Simulation summary

RhCo4 (P-6m2) was studied in r2SCAN meta-GGA, where its electronic density of states near the Fermi level (within about 0.4 eV) equals 0.839 states/eV per atom, its electron spin polarization in an energy window around EF equals -58.47 % and its maximum atom-resolved spin moment equals 2.096 μ_B.

Au_Ni in Rh3NiZn4 (P4/mmm, tetragonal) (site fraction 1/4) was studied in r2SCAN meta-GGA, where its cell parameter a equals 2.986 Å, its lattice parameter c equals 11.77 Å, its average distance from the impurity site to the 8 nearest atoms equals 2.617 Å and its change in average atomic volume equals 1.872 %.

The (010) surface of Nb8Fe (Fmmm, orthorhombic) (film thickness 14.5 Å) was studied in r2SCAN meta-GGA, where its surface energy σ equals 2.38 J/m2.

Bi_Te (site 2 of 2) in ordered GaTe0.25Se0.625S0.125 (P1, triclinic) (site fraction 1/4) was studied in SOGGA (remark: doubtful: it includes the strain energy of another functional's geometry), where its energy of substitution equals 1.03 eV.